Mo_Al near the amorphous Al2O3/MoS2 monolayer heterointerface, 4-coordinated site (all O) in amorphous Al2O3, 5.0 Å away from interface 1 / r2SCAN+rVV10 (remark: one site in one model; shallow levels aren't counted; includes a wider rearrangement of the stack) / most stable charge state for E_F at the valence band maximum of monolayer MoS2: 2 e / stable charge state with the Fermi level at the conduction band minimum of monolayer MoS2: 1 e